Relaxed structures from a DFT study of interstitial B at the Si core of the basal 90° Shockley partial in SiC (P63mc)

They can include metastable forms and reference structures, such as a clean host or a free molecule. Learned potentials proposed many of the starting structures, and made any amorphous part.

The defect in the dipole's cell (BC448Si448, charge -1), relaxed in r2SCAN:
897
Lattice="19.5527 -20.1928 -1.5565 17.7566 20.1928 1.5522 0 0 12.3107" pbc="T T T"
Si 8.978 -2.388 -0.185
C 8.894 -5.506 -0.064
C 17.579 -17.971 -0.018
Si 19.368 -17.345 -0.012
C 19.453 -15.451 -0.013
Si 15.933 -14.804 -0.012
Si 21.241 -14.823 -0.014
C 15.969 -12.912 -0.012
C 21.284 -12.92 -0.016
Si 14.203 -12.285 -0.015
Si 19.511 -12.289 -0.014
Si 24.854 -12.305 -0.023
C 14.205 -10.409 -0.015
C 19.523 -10.396 -0.013
C 24.87 -10.393 -0.018
Si 12.43 -9.797 -0.016
Si 17.744 -9.769 -0.013
Si 28.436 -9.76 -0.022
Si 23.09 -9.746 -0.015
C 12.415 -7.921 -0.02
C 17.725 -7.875 -0.011
C 23.089 -7.832 -0.012
C 28.451 -7.832 -0.018
Si 8.887 -7.356 -0.036
Si 14.174 -7.287 -0.013
Si 19.496 -7.238 -0.01
Si 24.875 -7.178 -0.014
Si 30.251 -7.225 -0.016
C 14.134 -5.41 -0.008
C 19.442 -5.349 -0.006
C 24.858 -5.258 -0.011
C 30.292 -5.326 -0.015
Si 10.649 -4.89 -0.019
Si 5.415 -4.813 -0.022
Si 15.878 -4.751 -0.005
Si 21.209 -4.698 -0.008
Si 32.108 -4.713 -0.013
Si 26.656 -4.573 -0.009
C 10.656 -3.058 -0.008
C 5.497 -2.926 -0.02
C 15.774 -2.859 0.005
C 21.085 -2.806 -0.005
C 32.212 -2.814 -0.012
C 26.66 -2.573 0.001
Si 13.99 -2.257 0.006
Si 3.797 -2.239 0.009
Si 19.264 -2.194 0.001
Si 30.436 -2.156 -0.015
Si 24.674 -2.057 -0.004
C 13.78 -0.369 0.031
C 19.029 -0.312 0.011
C 36.017 -0.309 -0.009
C 24.221 -0.217 -0.008
C 4.06 -0.346 0.07
Si 5.935 0.243 0.122
Si 11.989 0.226 0.072
Si 27.115 0.612 0.698
Si 9.406 0.203 1.202
C 8.076 -3.029 1.363
C 8.965 2.094 1.413
C 20.235 -17.981 1.531
C 22.12 -15.465 1.527
C 16.808 -15.436 1.525
Si 18.583 -14.81 1.525
Si 23.919 -14.848 1.52
C 13.325 -12.887 1.526
C 18.624 -12.914 1.525
C 23.955 -12.936 1.518
Si 16.856 -12.285 1.524
Si 22.179 -12.291 1.522
C 11.55 -10.413 1.524
C 16.862 -10.401 1.525
C 22.195 -10.39 1.523
C 27.542 -10.407 1.517
Si 9.774 -9.809 1.521
Si 15.085 -9.781 1.525
Si 20.412 -9.759 1.526
Si 25.765 -9.747 1.52
C 9.768 -7.944 1.51
C 15.066 -7.897 1.525
C 20.399 -7.858 1.528
C 25.771 -7.824 1.524
Si 11.533 -7.329 1.525
Si 16.828 -7.259 1.528
Si 22.177 -7.215 1.528
Si 27.556 -7.176 1.52
C 6.262 -5.456 1.515
C 11.513 -5.467 1.529
C 16.777 -5.373 1.533
C 22.132 -5.32 1.529
C 27.569 -5.249 1.522
Si 8.035 -4.878 1.457
Si 13.246 -4.791 1.53
Si 18.532 -4.725 1.534
Si 23.909 -4.654 1.525
Si 29.404 -4.662 1.525
C 2.899 -2.872 1.54
C 13.169 -2.899 1.544
C 18.412 -2.833 1.54
C 23.798 -2.761 1.521
C 29.486 -2.771 1.529
Si 6.378 -2.359 1.525
Si 11.399 -2.313 1.527
Si 16.61 -2.218 1.546
Si 21.945 -2.161 1.532
Si 33.145 -2.185 1.531
C 1.353 -0.318 1.548
C 21.663 -0.285 1.546
C 33.386 -0.293 1.511
Si 19.874 0.33 1.55
Si 35.175 0.329 1.527
Si 29.964 0.378 1.541
Si 25.005 0.572 1.506
C 3.354 2.195 1.549
C 19.708 2.223 1.549
Si 5.181 2.798 1.543
Si 10.749 2.756 1.516
Si 16.147 2.82 1.55
Si 21.453 2.87 1.548
Si 31.853 2.881 1.542
C 5.248 4.699 1.534
C 10.685 4.658 1.53
C 16.062 4.711 1.545
C 21.385 4.756 1.549
C 31.918 4.77 1.541
Si 7.055 5.309 1.507
Si 12.467 5.313 1.539
Si 17.834 5.354 1.546
Si 28.416 5.45 1.543
C 7.078 7.231 1.524
C 12.443 7.223 1.539
C 17.796 7.25 1.544
C 23.113 7.291 1.547
C 28.423 7.318 1.539
Si 10.655 7.852 1.535
Si 16.013 7.867 1.543
Si 21.338 7.889 1.545
Si 26.648 7.913 1.542
C 10.661 9.768 1.538
C 16.01 9.761 1.542
C 21.329 9.768 1.542
C 26.645 9.776 1.535
Si 14.233 10.396 1.541
Si 19.559 10.396 1.542
Si 24.869 10.383 1.538
C 14.26 12.301 1.542
C 19.576 12.286 1.542
C 24.869 12.251 1.534
Si 16.047 12.924 1.543
Si 21.352 12.898 1.54
C 16.108 14.818 1.546
C 21.396 14.78 1.541
Si 17.902 15.447 1.547
Si 16.269 17.989 1.55
Si 27.698 -2.069 1.583
C 11.153 -0.423 1.593
C 16.381 -0.333 1.566
Si 3.156 0.302 1.566
Si 14.564 0.282 1.588
C 14.375 2.176 1.553
C 30.083 2.275 1.556
C 24.859 2.434 1.567
Si 26.621 3.02 1.612
C 26.646 4.87 1.577
Si 23.137 5.413 1.552
C 18.018 17.343 1.553
C 6.748 -0.523 1.758
C 28.23 -0.252 1.823
C 8.279 -0.528 2.473
Si 8.812 -2.359 2.906
Si 8.887 -7.342 3.045
C 8.883 -5.481 3.02
Si 10.623 -4.834 3.05
C 26.574 -2.682 3.036
Si 24.672 -2.1 3.045
C 30.843 -0.249 3.041
Si 7.94 2.719 2.971
C 7.952 4.642 3.025
C 17.582 -17.967 3.064
Si 19.369 -17.342 3.068
C 19.454 -15.449 3.065
Si 15.95 -14.785 3.065
Si 21.241 -14.821 3.064
C 15.979 -12.9 3.065
C 21.284 -12.919 3.062
Si 14.208 -12.282 3.066
Si 19.511 -12.288 3.064
Si 24.856 -12.308 3.055
C 14.208 -10.408 3.065
C 19.523 -10.396 3.065
C 24.87 -10.395 3.059
Si 12.433 -9.8 3.063
Si 17.743 -9.769 3.066
Si 23.088 -9.751 3.063
Si 28.436 -9.757 3.057
C 12.421 -7.93 3.059
C 17.724 -7.876 3.067
C 23.083 -7.841 3.066
C 28.449 -7.826 3.062
Si 14.177 -7.288 3.063
Si 19.495 -7.24 3.068
Si 24.865 -7.19 3.063
Si 30.244 -7.208 3.069
C 14.137 -5.41 3.065
C 19.442 -5.351 3.071
C 24.84 -5.282 3.062
C 30.278 -5.294 3.078
Si 5.415 -4.818 3.064
Si 15.878 -4.749 3.072
Si 21.209 -4.7 3.07
Si 32.103 -4.703 3.07
Si 26.629 -4.607 3.054
C 5.503 -2.94 3.072
C 10.579 -2.939 3.057
C 15.77 -2.856 3.082
C 21.087 -2.809 3.074
C 32.205 -2.809 3.076
Si 13.981 -2.25 3.088
Si 3.792 -2.248 3.079
Si 19.267 -2.196 3.079
Si 30.433 -2.11 3.071
C 13.692 -0.369 3.143
C 3.976 -0.349 3.109
C 19.035 -0.313 3.086
C 36.022 -0.306 3.075
C 24.321 -0.229 3.051
Si 5.768 0.241 3.146
Si 0.514 0.319 3.092
Si 17.239 0.309 3.094
Si 22.509 0.363 3.077
Si 32.582 0.353 3.061
C 6.068 2.132 3.066
C 11.657 2.118 3.087
C 17.06 2.203 3.087
C 32.718 2.249 3.073
C 22.326 2.254 3.095
C 27.524 2.384 3.137
Si 2.488 2.831 3.091
Si 13.448 2.78 3.091
Si 18.816 2.843 3.087
Si 34.488 2.865 3.074
Si 24.038 2.951 3.117
Si 29.275 2.995 3.088
C 13.373 4.679 3.081
C 18.733 4.731 3.085
C 24.012 4.822 3.108
C 29.297 4.85 3.078
Si 9.757 5.278 3.064
Si 15.154 5.333 3.084
Si 20.494 5.375 3.087
Si 31.067 5.429 3.079
Si 25.765 5.466 3.103
C 9.758 7.207 3.073
C 15.121 7.236 3.082
C 20.46 7.265 3.084
C 25.761 7.328 3.087
Si 7.979 7.865 3.066
Si 13.334 7.856 3.08
Si 18.682 7.877 3.082
Si 23.987 7.91 3.086
Si 29.308 7.914 3.078
C 13.336 9.76 3.08
C 18.674 9.765 3.081
C 23.982 9.776 3.079
Si 11.559 10.411 3.08
Si 16.901 10.396 3.081
Si 22.211 10.393 3.08
C 11.581 12.328 3.085
C 16.925 12.293 3.081
C 22.22 12.273 3.079
Si 13.377 12.94 3.082
Si 18.705 12.916 3.082
Si 23.994 12.868 3.072
C 13.432 14.837 3.086
C 18.763 14.806 3.084
Si 20.547 15.427 3.083
Si 15.238 15.459 3.086
C 15.353 17.356 3.09
Si 18.922 17.977 3.093
Si 11.818 0.217 3.188
Si 27.902 0.571 3.468
Si 8.341 0.213 4.294
C 8.062 -3.008 4.496
Si 29.989 0.538 4.508
C 8.794 2.081 4.503
C 20.23 -17.979 4.608
Si 22.036 -17.359 4.611
C 22.118 -15.463 4.603
C 16.806 -15.438 4.604
Si 18.582 -14.812 4.606
Si 23.918 -14.847 4.596
C 13.324 -12.891 4.604
C 18.624 -12.915 4.604
C 23.954 -12.936 4.595
Si 16.856 -12.285 4.606
Si 22.179 -12.293 4.601
C 11.551 -10.414 4.602
C 16.861 -10.401 4.606
C 22.194 -10.392 4.602
C 27.542 -10.408 4.594
Si 9.775 -9.81 4.598
Si 15.085 -9.78 4.605
Si 20.411 -9.76 4.605
Si 25.764 -9.748 4.599
C 9.769 -7.946 4.583
C 15.066 -7.895 4.604
C 20.397 -7.86 4.607
C 25.767 -7.826 4.602
Si 11.532 -7.327 4.589
Si 16.828 -7.259 4.607
Si 22.175 -7.218 4.606
Si 27.551 -7.172 4.601
C 6.263 -5.462 4.597
C 11.511 -5.461 4.582
C 16.776 -5.374 4.61
C 22.131 -5.323 4.608
C 27.545 -5.242 4.604
Si 8.026 -4.87 4.556
Si 13.252 -4.802 4.605
Si 18.532 -4.726 4.612
Si 23.911 -4.66 4.604
Si 29.35 -4.6 4.6
C 2.902 -2.866 4.621
C 13.184 -2.921 4.615
C 18.413 -2.835 4.617
C 23.81 -2.762 4.601
C 29.353 -2.626 4.596
Si 11.418 -2.367 4.627
Si 6.382 -2.299 4.608
Si 16.613 -2.219 4.62
Si 21.953 -2.164 4.613
Si 33.15 -2.18 4.605
Si 27.372 -2.052 4.63
C 1.367 -0.318 4.643
C 16.394 -0.334 4.629
C 21.678 -0.288 4.614
C 33.396 -0.29 4.606
Si 14.589 0.284 4.643
Si 19.882 0.328 4.622
Si 35.177 0.333 4.615
Si 25.08 0.394 4.626
C 3.368 2.189 4.634
C 14.39 2.178 4.625
C 19.705 2.222 4.627
C 24.943 2.298 4.631
C 30.153 2.395 4.613
Si 10.68 2.683 4.599
Si 5.201 2.784 4.627
Si 16.154 2.823 4.625
Si 21.45 2.865 4.633
Si 31.899 2.933 4.615
Si 26.654 3.001 4.648
C 10.652 4.618 4.61
C 5.255 4.689 4.614
C 16.066 4.713 4.622
C 21.382 4.754 4.628
C 31.944 4.807 4.616
C 26.648 4.858 4.632
Si 7.062 5.296 4.586
Si 12.45 5.293 4.617
Si 17.835 5.355 4.623
Si 23.13 5.423 4.635
Si 28.419 5.45 4.625
C 7.08 7.223 4.601
C 12.435 7.213 4.617
C 17.797 7.251 4.621
C 23.108 7.298 4.626
C 28.423 7.32 4.619
Si 10.652 7.853 4.613
Si 16.014 7.867 4.62
Si 21.336 7.893 4.623
Si 26.648 7.919 4.623
C 10.659 9.769 4.615
C 16.01 9.761 4.619
C 21.327 9.77 4.62
C 26.645 9.779 4.614
Si 14.234 10.398 4.618
Si 19.558 10.396 4.62
Si 24.869 10.387 4.616
C 14.261 12.303 4.62
C 19.576 12.286 4.62
C 24.87 12.257 4.611
Si 16.049 12.925 4.621
Si 21.351 12.898 4.619
C 16.11 14.818 4.623
C 21.395 14.779 4.62
Si 17.903 15.448 4.625
C 18.021 17.345 4.632
Si 16.272 17.99 4.629
C 6.596 -0.403 4.687
C 26.839 -0.237 4.687
Si 3.183 0.298 4.667
C 11.024 -0.537 4.837
C 9.483 -0.556 5.513
Si 8.978 -2.388 5.971
C 17.574 -17.971 6.145
Si 19.365 -17.346 6.148
C 19.452 -15.452 6.146
Si 15.933 -14.804 6.142
Si 21.24 -14.824 6.144
C 15.969 -12.912 6.142
C 21.284 -12.921 6.141
Si 14.203 -12.285 6.144
Si 19.511 -12.29 6.144
Si 24.854 -12.306 6.133
C 14.206 -10.409 6.143
C 19.523 -10.397 6.144
C 24.869 -10.395 6.138
Si 12.43 -9.797 6.141
Si 17.743 -9.77 6.145
Si 23.087 -9.751 6.141
Si 28.436 -9.759 6.133
C 12.415 -7.921 6.136
C 17.724 -7.876 6.146
C 23.081 -7.842 6.144
C 28.449 -7.83 6.136
Si 8.887 -7.355 6.12
Si 14.175 -7.288 6.144
Si 19.494 -7.24 6.147
Si 24.864 -7.192 6.142
Si 30.243 -7.208 6.13
C 8.894 -5.505 6.092
C 14.134 -5.41 6.148
C 19.441 -5.352 6.149
C 24.836 -5.285 6.147
C 30.274 -5.293 6.123
Si 10.649 -4.89 6.137
Si 5.415 -4.813 6.134
Si 21.208 -4.702 6.148
Si 32.096 -4.696 6.135
C 10.656 -3.058 6.147
C 5.497 -2.926 6.136
C 32.188 -2.796 6.13
Si 30.403 -2.103 6.118
C 30.724 -0.224 6.078
Si 32.528 0.36 6.121
C 11.684 2.119 6.143
Si 7.951 2.723 6.09
C 7.956 4.645 6.124
Si 9.757 5.282 6.144
C 9.758 7.208 6.15
Si 7.979 7.865 6.143
Si 15.879 -4.751 6.151
Si 26.626 -4.613 6.162
C 15.775 -2.86 6.16
C 21.086 -2.811 6.151
C 26.566 -2.693 6.197
Si 13.991 -2.257 6.161
Si 3.798 -2.238 6.165
Si 19.266 -2.197 6.156
Si 24.643 -2.1 6.172
C 13.78 -0.369 6.186
C 4.06 -0.345 6.227
C 19.033 -0.314 6.161
C 24.261 -0.257 6.172
C 36.017 -0.307 6.156
Si 11.989 0.226 6.227
Si 0.503 0.321 6.17
Si 17.229 0.309 6.171
Si 22.506 0.346 6.167
C 6.098 2.141 6.183
C 17.056 2.202 6.167
C 22.337 2.246 6.162
C 32.71 2.25 6.151
C 27.514 2.412 6.168
Si 13.46 2.792 6.155
Si 18.814 2.841 6.166
Si 24.062 2.923 6.167
Si 34.483 2.863 6.157
Si 29.268 2.96 6.152
C 13.378 4.686 6.156
C 18.731 4.73 6.163
C 24.019 4.804 6.16
C 29.295 4.831 6.161
Si 15.156 5.336 6.158
Si 20.493 5.374 6.165
Si 31.063 5.423 6.156
Si 25.771 5.455 6.17
C 15.122 7.237 6.158
C 20.458 7.264 6.162
C 25.763 7.321 6.161
Si 13.334 7.856 6.155
Si 18.681 7.877 6.161
Si 23.989 7.909 6.162
Si 29.309 7.914 6.158
C 13.336 9.76 6.155
C 18.674 9.764 6.159
C 23.983 9.776 6.156
Si 11.559 10.411 6.154
Si 16.902 10.396 6.159
Si 22.212 10.392 6.158
C 11.583 12.326 6.156
C 16.926 12.293 6.159
C 22.221 12.272 6.157
Si 13.378 12.942 6.159
Si 18.706 12.917 6.16
Si 23.995 12.865 6.152
C 13.433 14.839 6.161
C 18.764 14.807 6.162
Si 20.548 15.429 6.162
Si 15.239 15.46 6.162
C 15.356 17.356 6.166
Si 18.924 17.979 6.174
Si 5.935 0.244 6.278
Si 27.177 0.585 6.325
Si 9.406 0.203 7.357
C 8.076 -3.029 7.518
Si 8.035 -4.879 7.612
C 28.207 -0.243 7.553
Si 29.924 0.389 7.639
C 8.965 2.094 7.568
C 20.231 -17.983 7.688
C 22.118 -15.466 7.684
C 16.795 -15.445 7.682
Si 18.575 -14.815 7.683
Si 23.918 -14.849 7.676
C 13.322 -12.901 7.682
C 18.62 -12.918 7.682
C 23.954 -12.937 7.675
Si 16.851 -12.292 7.683
Si 22.179 -12.293 7.68
C 11.551 -10.418 7.681
C 16.86 -10.406 7.683
C 22.194 -10.392 7.681
C 27.542 -10.408 7.672
Si 9.775 -9.812 7.677
Si 15.085 -9.784 7.682
Si 20.411 -9.761 7.683
Si 25.764 -9.749 7.677
C 9.769 -7.946 7.666
C 15.066 -7.899 7.682
C 20.397 -7.861 7.685
C 25.769 -7.827 7.68
Si 11.533 -7.33 7.681
Si 16.828 -7.26 7.685
Si 22.174 -7.219 7.684
Si 27.556 -7.182 7.68
C 6.262 -5.457 7.67
C 11.513 -5.468 7.685
C 16.776 -5.374 7.689
C 22.127 -5.327 7.688
C 27.568 -5.263 7.683
Si 13.246 -4.791 7.686
Si 18.532 -4.726 7.69
Si 23.903 -4.665 7.687
Si 29.398 -4.661 7.677
C 2.898 -2.872 7.696
C 13.169 -2.9 7.699
C 18.413 -2.834 7.695
C 23.785 -2.78 7.697
C 29.476 -2.767 7.673
Si 6.378 -2.359 7.681
Si 11.399 -2.314 7.682
Si 16.611 -2.218 7.701
Si 21.944 -2.165 7.695
Si 33.136 -2.183 7.674
Si 27.68 -2.07 7.659
C 11.154 -0.423 7.748
C 1.352 -0.318 7.707
C 16.381 -0.333 7.719
C 21.654 -0.291 7.693
C 33.356 -0.29 7.673
Si 3.156 0.302 7.723
Si 14.565 0.282 7.742
Si 19.875 0.328 7.699
Si 35.158 0.33 7.689
Si 25.185 0.522 7.697
C 3.354 2.194 7.706
C 14.374 2.175 7.708
C 19.71 2.222 7.701
C 30.082 2.279 7.685
C 24.912 2.386 7.713
Si 5.181 2.798 7.699
Si 10.749 2.756 7.671
Si 16.146 2.819 7.704
Si 21.458 2.863 7.701
Si 31.848 2.881 7.688
Si 26.646 3.022 7.71
C 5.248 4.699 7.69
C 10.685 4.658 7.685
C 16.061 4.711 7.7
C 21.386 4.752 7.702
C 31.918 4.77 7.693
C 26.654 4.872 7.709
Si 7.055 5.309 7.662
Si 12.467 5.313 7.695
Si 17.833 5.354 7.701
Si 23.14 5.407 7.704
Si 28.424 5.447 7.702
C 7.078 7.231 7.679
C 12.443 7.223 7.695
C 17.795 7.25 7.699
C 23.114 7.288 7.7
C 28.427 7.317 7.698
Si 10.654 7.852 7.69
Si 16.012 7.867 7.698
Si 21.339 7.888 7.7
Si 26.649 7.91 7.701
C 10.66 9.768 7.691
C 16.01 9.761 7.697
C 21.329 9.767 7.697
C 26.646 9.775 7.692
Si 14.233 10.397 7.695
Si 19.56 10.395 7.698
Si 24.87 10.382 7.694
C 14.261 12.301 7.696
C 19.577 12.286 7.698
C 24.87 12.251 7.689
Si 16.048 12.925 7.698
Si 21.352 12.898 7.696
C 16.109 14.818 7.7
C 21.397 14.78 7.697
Si 17.902 15.447 7.702
C 18.019 17.344 7.708
Si 16.27 17.99 7.705
C 6.749 -0.523 7.913
C 8.28 -0.528 8.628
Si 27.305 0.493 9.023
Si 8.813 -2.359 9.061
Si 7.94 2.719 9.127
C 17.567 -17.973 9.219
Si 19.36 -17.346 9.223
C 19.448 -15.453 9.221
Si 15.926 -14.811 9.221
Si 21.237 -14.823 9.22
C 15.967 -12.918 9.221
C 21.282 -12.92 9.219
Si 14.202 -12.291 9.221
Si 19.509 -12.29 9.22
Si 24.856 -12.308 9.211
C 14.207 -10.415 9.221
C 19.522 -10.398 9.222
C 24.871 -10.395 9.216
Si 12.433 -9.802 9.218
Si 17.743 -9.771 9.222
Si 28.436 -9.76 9.213
Si 23.09 -9.749 9.219
C 12.421 -7.932 9.214
C 17.724 -7.877 9.224
C 23.086 -7.837 9.222
C 28.451 -7.833 9.218
Si 8.887 -7.343 9.2
Si 14.177 -7.289 9.219
Si 19.495 -7.24 9.224
Si 24.87 -7.184 9.22
Si 30.25 -7.225 9.215
C 8.883 -5.482 9.175
C 14.137 -5.411 9.221
C 19.441 -5.351 9.228
C 24.849 -5.272 9.222
C 30.291 -5.325 9.215
Si 5.415 -4.819 9.219
Si 10.623 -4.835 9.205
Si 15.878 -4.749 9.228
Si 21.208 -4.7 9.228
Si 32.108 -4.712 9.217
Si 26.644 -4.591 9.208
C 5.503 -2.941 9.228
C 10.579 -2.939 9.212
C 15.771 -2.856 9.237
C 21.083 -2.811 9.233
C 32.214 -2.817 9.217
C 26.627 -2.637 9.192
Si 13.981 -2.25 9.243
Si 3.792 -2.248 9.235
Si 19.265 -2.196 9.236
Si 24.668 -2.082 9.216
Si 30.443 -2.146 9.208
C 19.031 -0.313 9.238
C 24.254 -0.252 9.192
C 30.737 -0.263 9.197
C 36.01 -0.308 9.231
Si 0.508 0.318 9.249
Si 17.238 0.309 9.247
Si 22.495 0.349 9.224
Si 32.516 0.344 9.216
C 6.068 2.132 9.222
C 11.657 2.118 9.242
C 17.059 2.203 9.241
C 22.332 2.248 9.241
C 32.683 2.236 9.232
C 27.505 2.367 9.223
Si 2.486 2.83 9.248
Si 13.448 2.78 9.247
Si 18.815 2.843 9.239
Si 24.053 2.936 9.247
Si 29.244 2.93 9.227
Si 34.464 2.857 9.234
C 7.953 4.642 9.18
C 13.373 4.679 9.236
C 18.733 4.731 9.238
C 29.293 4.809 9.236
Si 9.757 5.278 9.219
Si 15.154 5.332 9.239
Si 20.494 5.374 9.239
Si 31.054 5.409 9.234
C 9.758 7.206 9.228
C 15.121 7.235 9.237
C 20.459 7.265 9.238
C 25.766 7.31 9.244
Si 7.979 7.865 9.221
Si 13.334 7.856 9.235
Si 18.682 7.877 9.237
Si 23.992 7.903 9.239
Si 29.309 7.907 9.237
C 13.336 9.76 9.234
C 18.674 9.764 9.236
C 23.985 9.771 9.234
Si 11.558 10.412 9.229
Si 16.902 10.396 9.236
Si 22.213 10.39 9.235
C 11.58 12.329 9.227
C 16.925 12.293 9.236
C 22.221 12.271 9.234
Si 13.376 12.942 9.231
Si 18.705 12.916 9.237
Si 23.995 12.867 9.228
C 13.429 14.839 9.23
C 18.763 14.806 9.24
Si 20.547 15.427 9.238
Si 15.236 15.461 9.236
C 15.348 17.359 9.238
Si 18.921 17.978 9.248
C 13.693 -0.369 9.298
C 3.978 -0.35 9.265
Si 5.769 0.24 9.301
Si 11.818 0.217 9.344
C 24.017 4.811 9.251
Si 25.776 5.439 9.254
Si 8.341 0.212 10.449
C 28.155 -0.278 10.48
C 23.954 -12.936 10.75
C 27.542 -10.409 10.75
C 9.769 -7.948 10.738
Si 11.532 -7.327 10.744
C 11.511 -5.462 10.738
Si 8.026 -4.87 10.711
C 8.062 -3.008 10.651
Si 27.668 -2.11 10.695
Si 25.049 0.432 10.735
Si 29.872 0.373 10.729
C 8.794 2.081 10.658
Si 7.062 5.296 10.742
C 20.23 -17.981 10.76
Si 22.036 -17.359 10.764
C 22.118 -15.464 10.757
C 16.796 -15.446 10.759
Si 18.576 -14.816 10.76
Si 23.918 -14.847 10.75
C 13.319 -12.905 10.76
C 18.62 -12.918 10.759
Si 16.851 -12.292 10.759
Si 22.179 -12.291 10.756
C 11.551 -10.418 10.756
C 16.86 -10.405 10.76
C 22.195 -10.39 10.758
Si 9.775 -9.813 10.751
Si 15.085 -9.782 10.758
Si 20.413 -9.758 10.759
Si 25.765 -9.747 10.754
C 15.066 -7.896 10.759
C 20.401 -7.857 10.762
C 25.771 -7.822 10.758
Si 16.828 -7.259 10.762
Si 22.179 -7.212 10.761
Si 27.555 -7.173 10.756
C 6.263 -5.463 10.751
C 16.776 -5.373 10.766
C 22.137 -5.316 10.764
C 27.565 -5.237 10.757
Si 13.252 -4.802 10.76
Si 18.531 -4.725 10.767
Si 29.403 -4.67 10.756
Si 23.918 -4.647 10.763
C 2.9 -2.866 10.775
C 13.184 -2.921 10.771
C 18.411 -2.833 10.773
C 23.819 -2.752 10.768
C 29.481 -2.773 10.753
Si 11.418 -2.367 10.782
Si 6.382 -2.3 10.763
Si 16.612 -2.218 10.776
Si 21.952 -2.157 10.767
Si 33.145 -2.19 10.758
C 6.597 -0.403 10.843
C 1.367 -0.319 10.795
C 16.395 -0.333 10.784
C 21.65 -0.285 10.767
C 33.359 -0.297 10.757
Si 3.183 0.297 10.821
Si 14.59 0.284 10.799
Si 19.868 0.329 10.776
Si 35.156 0.327 10.768
C 3.368 2.188 10.789
C 14.39 2.178 10.781
C 19.703 2.223 10.779
C 24.914 2.325 10.786
C 30.047 2.264 10.778
Si 10.68 2.683 10.755
Si 5.201 2.783 10.782
Si 16.154 2.823 10.78
Si 21.448 2.867 10.775
Si 26.654 2.932 10.797
Si 31.826 2.87 10.772
C 10.652 4.618 10.765
C 5.255 4.688 10.769
C 16.066 4.712 10.777
C 21.383 4.756 10.778
C 26.658 4.812 10.791
C 31.909 4.76 10.774
Si 12.45 5.293 10.772
Si 17.836 5.355 10.777
Si 23.132 5.422 10.778
Si 28.42 5.423 10.778
C 7.081 7.223 10.757
C 12.435 7.212 10.772
C 17.797 7.251 10.776
C 23.109 7.297 10.777
C 28.424 7.3 10.775
Si 10.653 7.852 10.767
Si 16.014 7.867 10.775
Si 21.337 7.891 10.777
Si 26.651 7.907 10.777
C 10.661 9.768 10.768
C 16.01 9.761 10.774
C 21.328 9.769 10.774
C 26.646 9.771 10.769
Si 14.234 10.398 10.772
Si 19.559 10.396 10.775
Si 24.871 10.382 10.771
C 14.26 12.303 10.772
C 19.576 12.286 10.776
C 24.871 12.254 10.766
Si 16.048 12.925 10.774
Si 21.351 12.897 10.774
C 16.108 14.819 10.776
C 21.395 14.778 10.775
Si 17.902 15.448 10.779
C 18.017 17.346 10.785
Si 16.266 17.989 10.781
C 11.024 -0.537 10.992
B 26.9 -0.03 11.25
C 9.483 -0.556 11.669
Si 7.951 2.723 12.245
C 30.704 -0.269 12.28
Si 0.502 0.32 12.32
Si 17.227 0.309 12.329
Si 32.514 0.343 12.293
Si 22.468 0.363 12.305
C 6.099 2.141 12.338
C 11.684 2.119 12.298
C 17.056 2.203 12.323
C 32.684 2.234 12.307
C 22.321 2.257 12.315
Si 13.461 2.792 12.31
Si 18.814 2.842 12.32
Si 29.231 2.915 12.337
Si 34.467 2.855 12.309
Si 24.037 2.954 12.312
C 7.956 4.645 12.28
C 13.378 4.686 12.312
C 18.733 4.73 12.318
C 24.013 4.82 12.313
C 29.283 4.798 12.321
Si 9.758 5.282 12.299
Si 15.157 5.336 12.314
Si 20.494 5.374 12.318
Si 25.776 5.436 12.323
Si 31.049 5.403 12.314
C 9.759 7.209 12.305
C 15.123 7.237 12.313
C 20.459 7.265 12.316
C 25.767 7.308 12.315
Si 7.979 7.865 12.299
Si 13.335 7.855 12.31
Si 18.682 7.877 12.316
Si 23.992 7.902 12.315
Si 29.307 7.908 12.31
C 13.338 9.758 12.31
C 18.673 9.764 12.314
C 23.985 9.771 12.311
Si 11.561 10.407 12.309
Si 16.901 10.396 12.314
Si 22.213 10.389 12.313
C 11.585 12.318 12.311
C 16.924 12.294 12.314
C 22.221 12.27 12.312
Si 13.379 12.937 12.313
Si 18.705 12.917 12.314
Si 23.995 12.864 12.307
C 13.435 14.834 12.314
C 18.762 14.807 12.317
Si 20.547 15.429 12.317
Si 15.239 15.459 12.317
C 15.353 17.356 12.32
Si 18.922 17.978 12.328
C 27.469 2.38 12.413
